First-principles data

According to a collision-limit estimate on CCSD(T)//PBE0-D3(BJ) with Lindemann falloff, the gas-phase reaction Al(Me-amd)(CH3)2 → Al(CH3)2 + Me-amd (Me-amd: N,N'-dimethylacetamidinate) (remark: not checked against measurements; the program warned about an electronic state) has an upper bound on the rate constant as log10(k/s⁻¹), 300 °C, 100 Pa N₂ of -25.6.
At the harmonic transition-state theory on RPBE//rev-vdW-DF2 level, H elimination from adsorbed cyclo[C(CH₃)(SiH₂)CHCHCHCH] to cyclo[C(CH₃)(SiH)CHCHCHCH]* and H* on the ZrSi₂(021) surface terminated by Si (axes c < a < b) (remark: the barrier may be too low, as DFT didn't follow the whole path) shows a lg(k_fwd/s⁻¹) at 200 °C of 12.9, a lg(k_fwd/s⁻¹) at 300 °C of 13.1, a lg(k_fwd/s⁻¹) at 400 °C of 13.1 and a base-10 logarithm of the per-site reverse rate constant in s⁻¹ at 300 °C and unit coverages of 10.5.
At the harmonic transition-state theory on rev-vdW-DF2 level, the reaction Si2H6* → 2 SiH3* on Ni/Si-terminated NiSi(111) precovered with 2.6 PF3 per nm² (1.16 nm² cell) (remark: this method missed its lab check on clean surfaces' barriers; the surface itself rearranges; the layer rearranges into a higher form than its reference, and a lower one may exist) shows a lg(k_fwd/s⁻¹) at 200 °C of 4.7, a lg(k_fwd/s⁻¹) at 300 °C of 5.8, a lg(k_fwd/s⁻¹) at 400 °C of 6.6 and a base-10 logarithm of the per-site reverse rate constant in s⁻¹ at 300 °C and unit coverages of -5.8.
At the DD-r²SCAN level, a Pt atom occupying a Zr lattice site in baddeleyite (zirconia) (total spin moment of 1 μB in the -3 charge state and 0 μB in the -4 charge state, with a metastable structure in the -4 charge state) (remark: one charge is never the lowest (negative U); it has rearranged away from the named sites; a lower electronic state was found; the host also self-traps holes; such barriers missed their lab check, and real ones can be far lower) shows a hole capture barrier from Marcus theory (initial charge state -4) of 1.93 eV.
According to PBEsol ΔSCF on r²SCAN+rVV10 geometries, a surface Ga atom (bonded to 3 As, and to O of the adsorbate; 0.6 Å below the adsorbate-free surface's top heavy atom) beside intact adsorbed RuO4 on bare In0.5Ga0.5As(110) (coverage 0.69 per nm²) (remark: its lab check passed, but had no case like this; the alloy is an ordered stand-in; its calibration, in a metal, may not carry over; a bond of the surface opens) has a Ga 2p3/2 core-level binding energy (CLBE, from the surface's pre-adsorption vacuum level, aligned to one measured peak) of 1121.50 eV.
At the r²SCAN on HSE06 geometries level, Ca on Hf's site next to N on O's site in monoclinic HfO2 [P21/c] (charge 0, spin 1/2, on the O site with 3 Hf at a mean 2.08 Å, about C1 symmetry, nucleus: O with 3 Hf at 2.02 to 2.12 Å, 2.61 Å from the atom with the most spin) (remark: in a test radical the isotropic part was over 25% off the all-electron value) shows a Fermi contact hyperfine coupling a_iso of ¹⁷O of -5.10 MHz and an anisotropic part b of the ¹⁷O hyperfine interaction (A∥ = a_iso + 2b) of -2.98 MHz.
According to DFT (r2SCAN), a free-standing wire, 1.15 nm across and running along [100], of Al₃Hf [#139] (D0_22, 24-atom repeat unit (Al₁₈Hf₆)) (remark: not checked against measurements; partly reconstructed from the ideal cut) has an excess energy with respect to bulk at 0 K of 0.786 eV/atom and an effective surface energy γ_eff at 0 K (excess energy per nominal area) of 2.13 J/m^2.
At the rev-vdW-DF2 level, the elementary step CF₃C(O)₂CHC(CF₃)O* → hfac* + O* on an Ir(100) slab (hfac: hexafluoroacetylacetonate) shows a length of the breaking C-O bond in the transition state of 2.00 Å, a ν_imag of the transition state (magnitude, slab frozen) of 125 cm-1, a Bader charge on the adsorbate in the transition state (net) of -1.60 e and a ZPE difference between transition state and initial state of -0.02 eV.
According to DFT (r2SCAN), an O atom (bonded to 2 Ga and 1 Zn; 3.89 Å from the defect) at an O vacancy holding one H (charge +1; as H on metal; the missing O was bonded to 2 In, 1 Ga and 1 Zn; nearest metals Zn at 2.0 Å, In at 2.2 Å, In at 2.3 Å, Ga at 2.5 Å and In at 3.3 Å) in amorphous InGaZnO_x (In/Ga/Zn molar ratio 1/2/1) (remark: not checked against measurements; a learned potential made the glass; without the cell's charged background, about 0.2 eV higher per unit of positive charge; with the core hole its sign may differ) has an initial-state O 1s core-level shift (CLS) from the mean O binding energy in the defect-free film of -0.29 eV and an initial-state O 1s core-level shift (CLS) from the same atom's binding energy in the pristine structure of -0.13 eV.
At the r²SCAN+rVV10 level, the surface obtained from bare rutile SnO₂(110) by removing 1.6 O per nm² and incorporating 2 F for every O lost (in-plane supercell area: 1.29 nm2) (remark: sensitive to the slab's thickness) shows an E_vac(modified) − E_vac(unmodified), each relative to the potential deep in the slab of 0.58 eV.
At the RPBE at r²SCAN's lattice level, Si on C's site next to a vacancy of C in 4H-SiC [P63mc] (4H polytype, charge +1, C1 symmetry, local vibrational mode: the highest of 2, in a phonon gap) (remark: its lab check passed, but had no case like this) shows a harmonic vibrational wavenumber of 647 cm-1.
At the r²SCAN+rVV10 level, the etch step (*N)2(*NH)Zr(NH2) + HF(g) + H2O(g) → (*N)2(*NH)ZrF + H2O(g) + NH3(g) (HF replacing NH2, with H2O as the proton's relay; Zr in place of the reacting Si atom; the site also has a dative bond to *NH) on β-Si₃N₄(0001) slab capped with 6.0 NH₂/nm² and 6.0 NH/nm² (lateral cell size: 1.50 nm²) (remark: not checked against measurements) shows a ΔE_rxn with reactants and products at infinite separation of -1.42 eV, a ΔE (separated reactants → adsorbed products) of -2.42 eV and a combined desorption energy of the two volatile products of 1.00 eV.
According to RPBE//rev-vdW-DF2, the reaction Mo(CH2CHCH2)Cp(CO)2* + H* → MoCp(CO)2* + CH3CHCH2* on Mo(321) precovered with 10.8 H per nm² (1.67 nm² cell) (remark: an adsorbate's ring lies on the surface, and has nearly left its metal; the barrier may be too low, as DFT didn't follow the whole path; the top lies below the separated reactants or products) has an activation barrier with respect to the separately adsorbed reactants of -0.07 eV.
At the hybrid DFT (HSE06) level, the Zn-vacancy pair (Zn_Al–V_Al) in sapphire (alumina) (minimum-energy configuration at every charge state) (remark: the supercell may bias an open shell's anisotropy; not checked against measurements) shows a ΔE^f (q = -2, EF = Ev, hydrostatic, ΔV/V0 = -1.5%) of 237 meV, a ΔE^f (q = -2, EF = Ev, hydrostatic, ΔV/V0 = +1.5%) of -252 meV, a change in defect formation energy at -2% biaxial strain in the (001) plane for charge state -2, with the Fermi level at the VBM of 267 meV, a change in defect formation energy at +2% biaxial strain in the (001) plane for charge state -2, with the Fermi level at the VBM of -866 meV, a formation energy at -1% strain under [100] uniaxial stress relative to the unstrained crystal, charge state -2, energetically most favourable orientation, Fermi level at the valence band maximum of 28 meV and a formation energy at +1% strain under [100] uniaxial stress relative to the unstrained crystal, charge state -2, energetically most favourable orientation, Fermi level at the valence band maximum of -163 meV.
According to RPBE//rev-vdW-DF2, the reaction AlH(CH3)2* → AlH(CH3)* + CH3* on Al/Ni-terminated NiAl(110) precovered with 3.0 (EtCp) per nm² (periodic surface cell of 1.64 square nanometres) (remark: the saddle has no imaginary mode on a rigid slab; the clean surface's cell may differ in width) has a ΔEa,app (covered − clean), with gas-phase reference states of 0.74 eV.
At the DFT (r2SCAN) level, one He atom captured by the Si monovacancy in TiSi₂ (titanium disilicide) [#63] (Si vacancy plus He, lowest of the inequivalent sites, 6 Ti and 6 Si around it, vacancy formation energy included, He relative to He gas, removed Si relative to pure Si) (remark: not checked against measurements) shows a solution energy without ZPE correction of 2.42 eV and a solution energy E_sol including zero-point energy of 2.50 eV.